Calculated properties

We ran r2SCAN on Ti3Ni5 (space group Ibam) and found that its resistivity times mean free path along worst axis is 26.3 ×10⁻¹⁶ Ω m². We ran r2SCAN on Mg8CuAu2 (space group C2/m, No. 12) and found that its resistivity times mean free path along worst axis is 17.3 ×10⁻¹⁶ Ω m². We ran r2SCAN on SrGaSn (space group P-6m2, No. 187) and found that its resistivity times mean free path along worst axis is 35.7 ×10⁻¹⁶ Ω m². When CuAuZn4 (space group C2/m, No. 12) is calculated with r2SCAN, the resistivity times mean free path along worst axis is 10.4 ×10⁻¹⁶ Ω m².